First-principles data

HSE06-D3(BJ)//r2SCAN+rVV10 run on amorphous HfO2 with 6.7 OH per nm², H2O adsorbed on a full inhibitor layer of isopropanol (bound by iPrOH + OH* → C3H7O* + H2O; 5.0 per nm²), 1.19 nm² cell (remark: r2SCAN+rVV10 missed its lab check on layers' densities and losses; one patch of a glass that a learned potential made) finished: molecular adsorption energy, E(surface + molecule) − E(surface) − E(molecule) = -0.71 eV
rev-vdW-DF2//r2SCAN+rVV10 run on bare Ru(0001) surface, bis(cyclopentadienyl)dimethylhafnium adsorbed on a full inhibitor layer of trimethoxy(propyl)silane (bound by Si(nPr)(OMe)3 → SiC6H15O3* + ½ H2; 1.9 per nm²), less one molecule per cell,, 1.57 nm² supercell (remark: not checked against measurements) finished: molecular adsorption energy, E(surface + molecule) − E(surface) − E(molecule) = -1.33 eV
r2SCAN+rVV10 run on hydroxylated rutile SnO2(110), with 4.7 terminal OH and 4.7 bridging OH per nm², MoF6 adsorbed, 1.29 nm² cell (remark: not checked against measurements; includes a surface proton's move; sensitive to the slab's thickness) finished: molecular adsorption energy, E(surface + molecule) − E(surface) − E(molecule) = -1.28 eV
r2SCAN+rVV10 run on W(110) with a (2×1) overlayer of 0.5 ML O in threefold hollow sites, MoO2Cl2 adsorbed on a full inhibitor layer of aniline (bound by aniline → C6H6N* + ½ H2; 3.5 per nm²), 1.70 nm² supercell (remark: not checked against measurements) finished: molecular adsorption energy, E(surface + molecule) − E(surface) − E(molecule) = -0.42 eV
HSE06-D3(BJ)//r2SCAN+rVV10 run on F/NH-terminated amorphous Si₃N₄ (4.3 F nm⁻², 4.3 NH nm⁻²), tetrakis(ethylmethylamido)hafnium adsorbed, 1.16 nm² supercell (remark: not checked against measurements; crowded by its periodic images; one patch of a glass that a learned potential made; the slab has a lower form) finished: molecular adsorption energy, E(surface + molecule) − E(surface) − E(molecule) = -1.48 eV
HSE06-D3(BJ)//r2SCAN+rVV10 run on hydroxylated h-La₂O₃(0001) with 10.0 OH nm⁻², tricarbonyl(trimethylenemethane)ruthenium adsorbed on a full inhibitor layer of butanethiol (bound by BuSH + OH* → C4H9S* + H2O; 5.8 per nm²), 1.20 nm² supercell (remark: not checked against measurements; the slab has a lower form; the surface has many forms, and lower ones may exist) finished: molecular adsorption energy, E(surface + molecule) − E(surface) − E(molecule) = -0.32 eV
optB88-vdW//r2SCAN+rVV10 run on bare Rh(111) surface, tricarbonyl(trimethylenemethane)ruthenium adsorbed, 0.99 nm² supercell (remark: not checked against measurements; its electronic state is in doubt; r2SCAN+rVV10's magnetism here may be an artefact) finished: molecular adsorption energy, E(surface + molecule) − E(surface) − E(molecule) = -2.80 eV
optB88-vdW//r2SCAN+rVV10 run on TiN(111) with a full layer of O in the places of the next N, and H on one O in three, carrying the product of O-H* + WCl₅ → O-WCl₄* + HCl, H2 adsorbed, 0.93 nm² supercell (remark: not checked against measurements; the precursor's own reaction is doubtful) finished: molecular adsorption energy, E(surface + molecule) − E(surface) − E(molecule) = 0.06 eV
rev-vdW-DF2//r2SCAN+rVV10 run on bare cubic TaN(100), distorted, pentakis(dimethylamido)tantalum adsorbed on a full inhibitor layer of aniline (bound by aniline → C6H6N* + ½ H2; 3.9 per nm²), less one molecule per cell,, 1.54 nm² cell (remark: not checked against measurements; its electronic state is in doubt; the ideal slab's distortion is peculiar to this cell) finished: molecular adsorption energy, E(surface + molecule) − E(surface) − E(molecule) = -0.86 eV
RPBE//r2SCAN+rVV10 run on bare TiC(100) surface, MoOCl4 adsorbed, 1.21 nm² supercell (remark: not checked against measurements) finished: molecular adsorption energy, E(surface + molecule) − E(surface) − E(molecule) = -1.63 eV
optB88-vdW//r2SCAN+rVV10 run on bare Cu(100), bis(ethylcyclopentadienyl)ruthenium adsorbed on a full inhibitor layer of aniline (bound by aniline → C6H6N* + ½ H2; 3.9 per nm²), 1.01 nm² cell (remark: not checked against measurements; crowded by its periodic images) finished: molecular adsorption energy, E(surface + molecule) − E(surface) − E(molecule) = -1.08 eV
ωB97M-V//r2SCAN+rVV10 run on a-SiO₂ (4.1 OH/nm²), HfCl4 adsorbed on a full inhibitor layer of octylphosphonic acid (bound by OctPO3H2 + OH* → PC8H18O3* + H2O; 4.1 per nm²), less one molecule per cell,, 1.45 nm² supercell (remark: not checked against measurements; it binds more strongly between the inhibitors; one patch of a glass that a learned potential made; the reference layer relaxed to a lower form; the slab has a lower form) finished: molecular adsorption energy, E(surface + molecule) − E(surface) − E(molecule) = -0.69 eV
rev-vdW-DF2//r2SCAN+rVV10 run on bare NiSi(010), in the setting Pnma, whose b is the shortest axis, tricarbonyl(trimethylenemethane)ruthenium adsorbed on a full inhibitor layer of butanethiol (bound by BuSH → C4H9S* + H*; 4.4 per nm²), less one molecule per cell,, 1.13 nm² cell (remark: not checked against measurements; a better pose may have been missed; includes a rearrangement of the surface; the reference layer relaxed to a lower form; the slab has a lower form) finished: molecular adsorption energy, E(surface + molecule) − E(surface) − E(molecule) = -0.20 eV
RPBE//r2SCAN+rVV10 run on bare Co(0001) surface, H2O adsorbed on a full inhibitor layer of ethanol (bound by EtOH → C2H5O* + ½ H2; 5.4 per nm²), 1.47 nm² supercell (remark: r2SCAN+rVV10 missed its lab check on layers' densities and losses; includes a rearrangement of the surface) finished: molecular adsorption energy, E(surface + molecule) − E(surface) − E(molecule) = 0.71 eV
rev-vdW-DF2//r2SCAN+rVV10 run on disordered RuO₂ adlayer on Ru(0001) with surface OH coverage of 3.8 per nm² (model of native RuOx on Ru), tricarbonyl(trimethylenemethane)ruthenium adsorbed on a full inhibitor layer of 3-hexyne (bound by hexyne → C6H10*; 0.6 per nm²), 1.57 nm² supercell (remark: not checked against measurements; its electronic state is in doubt; one patch of a glass that a learned potential made) finished: molecular adsorption energy, E(surface + molecule) − E(surface) − E(molecule) = -0.78 eV
ωB97M-V//r2SCAN+rVV10 run on GaN(0001) slab in which three of every four top gallium atoms carry OH and the fourth carries H₂O, tricarbonyl(trimethylenemethane)ruthenium adsorbed, 1.05 nm² supercell (remark: not checked against measurements; the polar slab has an unscreened field; the slab has a lower form) finished: molecular adsorption energy, E(surface + molecule) − E(surface) − E(molecule) = -0.53 eV
r2SCAN+rVV10 run on native oxide of Co metal (wurtzite CoO(0001) model, 5.7 bridging OH groups per nm²), HfCl4 adsorbed on a full inhibitor layer of (dimethylamino)trimethylsilane (bound by SiMe3(NMe2) + H* → SiC3H9* + C2H7N; 2.8 per nm²), 1.40 nm² supercell (remark: not checked against measurements) finished: molecular adsorption energy, E(surface + molecule) − E(surface) − E(molecule) = -0.34 eV
r2SCAN+rVV10 run on amorphous TiO2 with 4.1 OH per nm², carrying the product of Ru(acac)2(CO)2 → Ru(acac)2(CO)* + CO, H2 adsorbed, 1.46 nm² supercell (remark: not checked against measurements; one patch of a glass that a learned potential made) finished: molecular adsorption energy, E(surface + molecule) − E(surface) − E(molecule) = -0.09 eV
rev-vdW-DF2//r2SCAN+rVV10 run on a-InGaZnO₄ (6.9 OH/nm²), tetrakis(tert-butoxo)hafnium adsorbed, 2.33 nm² supercell (remark: not checked against measurements; includes a rearrangement of the surface; one patch of a glass that a learned potential made; the adsorbed molecule has a nearly broken bond; the slab has a lower form) finished: molecular adsorption energy, E(surface + molecule) − E(surface) − E(molecule) = -2.28 eV
HSE06-D3(BJ)//r2SCAN+rVV10 run on amorphous MoO₃ surface bearing 4.1 OH groups per square nanometer, a model of the native oxide on Mo metal, tricarbonyl(trimethylenemethane)ruthenium adsorbed on a full inhibitor layer of butanethiol (bound by BuSH + OH* → C4H9S* + H2O; 4.1 per nm²), 1.46 nm² supercell (remark: not checked against measurements; one patch of a glass that a learned potential made) finished: molecular adsorption energy, E(surface + molecule) − E(surface) − E(molecule) = -0.75 eV